Computed values

formula; space group; method; volume [Å³ per atom]
ZnGa2SiO6; Aem2; DFT (r2SCAN); 10
Zn2N; R-3m; DFT (r2SCAN); 14
SbBSeS3; Cmcm; r2SCAN+rVV10; 21
PtSe; R-3m; DFT (r2SCAN); 20
MnSc2HfSe6; P-1; r2SCAN+rVV10; 24
CuAs3; I-42d; r2SCAN+rVV10; 21
SrBiCrTcO6; R3; DFT (r2SCAN); 12
Ti3NbGe2; P-62m; DFT (r2SCAN); 17